First-principles data

[DFT (r2SCAN)] tetragonal ScB4P5 in I-4: orientationally averaged effective hole mass (harmonic average) = 0.639 m_0
[PET-OMat-S (machine-learned potential)] monoclinic chromium tungsten titanium carbide (Cr3WTi2C6) in C2/m, [010] axis strained uniaxially by -1.5%: total energy per atom referenced to zero strain = 2.577 meV/atom, applied uniaxial stress (σ > 0 for tension) = -5.898 GPa
[SevenNet-l3i5 (machine-learned potential)] tetragonal cesium strontium fluoride (Cs2SrF4) in I4/mmm: elastic stiffness coefficient c44 = 9.74 GPa, polycrystalline Poisson's ratio ν (Hill average) = 0.282, polycrystalline longitudinal sound velocity = 3.346 km/s, polycrystalline transverse sound velocity = 1.843 km/s, Debye temperature from elastic wave velocities = 209.3 K
[DFT (r2SCAN)] SrY2Se4 in P2/m: orientationally averaged effective hole mass (harmonic average) = 0.585 m_0, modulus of rigidity (Hill average) = 28.16 GPa, Young's modulus E in the Hill approximation = 69.33 GPa, polycrystalline Poisson's ratio ν (Hill average) = 0.231, polycrystalline longitudinal sound velocity = 4.214 km/s
[hybrid DFT (HSE06)] trigonal Fe6PtNi2 intermetallic in P-3m1: magnetic moment = 2.33 μB per atom
[TASK] tetragonal GdAgOSe in P4/nmm: orientationally averaged effective hole mass (harmonic average) = 0.556 m_0, highest spin moment of any atom = 6.750 μ_B
[r²SCAN+D3(BJ)] trigonal ordered SnTe0.25S1.75 in P3m1, +3% (0001) biaxial strain, out-of-plane dimension fixed: effective mass of electrons = 0.49 m_0
[B3PW91] rhombohedral Sr2BiSbO6 in R-3, in the unit cell of Ca2BiSbO6: computed bandgap energy = 3.86 eV
[rev-vdW-DF2] trigonal NbSn2S4Se2 in P3m1, in the unit cell of NbMo2S4Se2: DOS within ~0.2 eV of EF = 0.589 states/eV per atom
[DFT-PBEsol] MnFe2PtNi2 in P4mm (remark: doubtful): computed bandgap energy = 0.00 eV
[SevenNet-l3i5 (machine-learned potential)] monoclinic Pt4NiCu5 intermetallic in C2/m: minimum optical phonon frequency ω_min at the Γ point (imaginary modes negative) = 58.58 cm⁻¹
[DFT (LDA)] monoclinic C6Cl2As2S4 in P21/c: DOS within ~0.4 eV of EF = 0.095 states/eV per atom
[DFT (r2SCAN)] tetragonal Ru4CoAl5 intermetallic in P4/mmm: E_form = -0.69 eV/atom
[rVV10] monoclinic C7H8N4Te in P21 (remark: without LO-TO splitting): highest-frequency Γ mode without LO–TO splitting = 3161 cm⁻¹
[DFT (r2SCAN)] tetragonal Ti5Mo3 intermetallic in P4/mmm, uniaxially strained by -2.25% along [001], zero transverse strain: ⟨dNN⟩ = 2.672 angstrom, minimum first-shell coordination distance d_min of Ti = 2.636 angstrom, longest Ti bond length in the first coordination shell = 3.222 angstrom
[DFT-PBEsol] PbO2 in Pnma, -0.75% biaxial strain in the (010) plane (remark: doubtful: the average over energy may be far from the value at the Fermi level itself, and can even change the other way): DOS within ~0.4 eV of EF = 0.562 states/eV per atom